compound  space group  case  functional  result
ordered Sb2Se1.5Te1.5  No. 12  under an applied pressure of 3 GPa  PBE+D3(BJ)  longest distance from Te to its first shell of neighbours 3.039 Å; change in volume -6.166 %
ordered W0.75Mo0.25Se0.5Te1.5  No. 6  (001) plane strained biaxially by +1%  PBE+D3(BJ)  longest distance from Te to its first shell of neighbours 2.834 Å; strain normal to the (001) plane -1.389 %
ordered WS1.75Te0.25  No. 8  under uniaxial strain of +1.6% in the [100] direction  PBE+D3(BJ)  longest distance from Te to its first shell of neighbours 2.719 Å; mean transverse strain -0.329 %
ordered In0.5Ga0.5Te  No. 23  (001) plane strained biaxially by +1.6%  DFT-PBE  longest distance from Te to its first shell of neighbours 2.859 Å; strain normal to the (001) plane -1.362 %
BaAg2ZrTe4  No. 35  under an applied pressure of 4 GPa  DFT-PBE  longest distance from Te to its first shell of neighbours 2.946 Å; change in volume -14.07 %
K2TeOF4  Cmcm  -  DFT-r2SCAN  longest distance from Te to its first shell of neighbours 1.795 Å
PtPdTe4  No. 14  under uniaxial strain of -1.2% in the [001] direction  DFT-r2SCAN  longest distance from Te to its first shell of neighbours 3.060 Å; mean transverse strain 0.410 %
ordered Cd0.75Hg0.25Se0.5Te0.5  No. 25  (001) plane strained biaxially by -1%  DFT (LDA)  longest distance from Te to its first shell of neighbours 2.769 Å; strain normal to the (001) plane 1.510 %
marcasite FeTe2  Pnnm  +1% uniaxial strain along [010]  DFT-PBE  longest distance from Te to its first shell of neighbours 2.575 Å; mean transverse strain -0.147 %
ordered GeS0.375Se0.25Te0.375  No. 12  under an applied pressure of 6 GPa  DFT-r2SCAN  longest distance from Te to its first shell of neighbours 2.877 Å; change in volume -11.72 %
PbCd3Se2Te2  No. 6  (010) plane strained biaxially by -2.4%  DFT-PBE  longest distance from Te to its first shell of neighbours 3.125 Å; strain normal to the (010) plane 2.342 %
Mo3VS2Te6  Pmm2  -  rev-vdW-DF2  longest distance from Te to its first shell of neighbours 2.765 Å